DFT results

Ti5In (space group Amm2, #38), (0 1 0) surface, t_film = 4.4 Å by DFT-LDA (remark: doubtful: it includes the strain energy of another functional's geometry) -> surface energy γ 1.91 J m⁻²
Nb4VIr5 (space group P4/mmm, #123), (1 1 0) surface, t_film = 8.0 Å by HISS (remark: doubtful: it includes the strain energy of another functional's geometry) -> surface energy γ 3.38 J m⁻²
L21 ScNi2Ga, (1 1 0) surface, t_film = 4.2 Å by BEEF-vdW (remark: doubtful: it includes the strain energy of another functional's geometry) -> surface energy γ 1.29 J m⁻²
Pt3Cu2 (space group P4/m, #83), (1 1 0) surface, t_film = 8.6 Å by GGA-PBEsol -> surface energy γ 2.24 J m⁻²
MgV2Ir3 (space group P4/mmm), (110) surface, 9.9 Å film by HSE (remark: doubtful: it includes the strain energy of another functional's geometry) -> surface energy γ 2.52 J m⁻²
Rb2RuCl5Br (space group I4mm, #107), (1 0 0) surface, t_film = 14.1 Å by WC (remark: doubtful: it includes the strain energy of another functional's geometry) -> surface energy γ 0.15 J m⁻²
VMo2B2 (space group P4/mbm, #127), (1 0 1) surface, t_film = 5.5 Å by GGA-PBEsol -> surface energy γ 3.85 J m⁻²
GdCuO2 (space group R-3m), (11-20) surface, 5.4 Å film by rigid-ion Morse (force field) -> surface energy γ 0.91 J m⁻²
Y2ScZn (space group P4mm, #99), (1 1 0) surface, t_film = 9.7 Å by HISS (remark: doubtful: it includes the strain energy of another functional's geometry) -> surface energy γ 1.05 J m⁻²
Mg3Ga (space group P-6m2, #187), (11-20) surface, t_film = 6.4 Å by DFT-LDA (remark: doubtful: it includes the strain energy of another functional's geometry) -> surface energy γ 0.77 J m⁻²
YZnRhGe2 (space group I-4m2, #119), (1 0 0) surface, t_film = 4.0 Å by r²SCAN -> surface energy γ 1.32 J m⁻²
CaAu3Sn3 (space group P2_1/m, #11), (0 1 0) surface, t_film = 9.4 Å by vdW-DF2 (remark: doubtful: it includes the strain energy of another functional's geometry) -> surface energy γ 0.40 J m⁻²
CsO3Br (space group R3m, #160), (11-20) surface, t_film = 12.9 Å by HSE -> surface energy γ 0.14 J m⁻²
Rb4Au2O (space group C2/m, #12), (0 1 0) surface, t_film = 4.3 Å by r²SCAN -> surface energy γ 0.18 J m⁻²
SmTlSe2 (space group R-3m, #166), (11-20) surface, t_film = 4.2 Å by r²SCAN -> surface energy γ 0.43 J m⁻²
InSnBr3 (space group R-3, #148), (10-10) surface, t_film = 8.9 Å by r²SCAN (remark: doubtful: it includes the strain energy of another functional's geometry) -> surface energy γ 0.06 J m⁻²
Rh5CuAl6 (space group Immm), (001) surface, 12.8 Å film by SevenNet-l3i5 (machine-learned potential) -> surface energy γ 1.49 J m⁻²
InGa2P2Sb (space group Imm2, #44), (0 1 0) surface, t_film = 10.3 Å by optB88-vdW (remark: doubtful: it includes the strain energy of another functional's geometry) -> surface energy γ 0.69 J m⁻²
MgNi2P2 (space group I4/mmm, #139), (1 0 0) surface, t_film = 11.5 Å by OFR2 (remark: doubtful: it includes the strain energy of another functional's geometry) -> surface energy γ 1.15 J m⁻²
Pt4Ni3Ga (space group I4/mmm), (100) surface, 9.6 Å film by HSE12s (remark: doubtful: it includes the strain energy of another functional's geometry) -> surface energy γ 1.69 J m⁻²
V4Mo3 (space group R-3m, #166), (0001) surface, t_film = 18.6 Å by GGA-PBEsol -> surface energy γ 3.25 J m⁻²
Ag2In2GeO6 (space group C2/m, #12), (0 1 0) surface, t_film = 9.5 Å by HSE -> surface energy γ 1.00 J m⁻²
orthorhombic NiGe (space group Pnma, #62), (0 0 1) surface, t_film = 11.5 Å by optB86b-vdW (remark: doubtful: it includes the strain energy of another functional's geometry) -> surface energy γ 1.71 J m⁻²
Ti2VMo2 (space group R-3m, #166), (0001) surface, t_film = 4.5 Å by MACE-MPA-0 (machine-learned potential) -> surface energy γ 2.06 J m⁻²
SrAu2SiSe4 (space group I222, #23), (0 1 0) surface, t_film = 19.3 Å by HSE -> surface energy γ 0.35 J m⁻²
ScAgSn (space group P-6m2, #187), (11-20) surface, t_film = 4.7 Å by WC (remark: doubtful: it includes the strain energy of another functional's geometry) -> surface energy γ 1.14 J m⁻²
Pt2Ni8Ga (space group C2/m, #12), (1 1 0) surface, t_film = 10.4 Å by r²SCAN -> surface energy γ 2.39 J m⁻²
U2Pt2In (space group P4/mbm), (100) surface, 7.7 Å film by PET-OMat-S (machine-learned potential) (remark: not the ground state) -> surface energy γ 1.43 J m⁻²
ScPbIO6 (space group P312, #149), (11-20) surface, t_film = 5.4 Å by MACE-MPA-0 (machine-learned potential) -> surface energy γ 0.82 J m⁻²
Hf2ZrRhAu2Al3 (space group Amm2, #38), (0 1 0) surface, t_film = 17.4 Å by optB88-vdW (remark: doubtful: it includes the strain energy of another functional's geometry) -> surface energy γ 2.06 J m⁻²
Ti4AuC2As (space group P-6m2, #187), (11-20) surface, t_film = 7.7 Å by HSE (remark: doubtful: it includes the strain energy of another functional's geometry) -> surface energy γ 2.07 J m⁻²
Au3Cu2 (space group C2/m, #12), (0 0 1) surface, t_film = 8.9 Å by PET-MAD-S 1.6 (machine-learned potential) -> surface energy γ 1.17 J m⁻²; vs experiment: Cu0.4Au0.6 (alloy): mean surface energy = 0.91 J/m² (1123 K)